Simulation summary

* fcc Rh Σ3(112)[1$\bar{1}$0] symmetrical tilt grain boundary with Cu solute, substituting on the most compressed Rh site, one solute atom per 0.71 nm²: DFT-r2SCAN (remark: this method missed its lab check) E$_{seg}$ vs. substitutional solute in bulk Rh (E$_{seg}$ < 0: segregation favored) -0.02 eV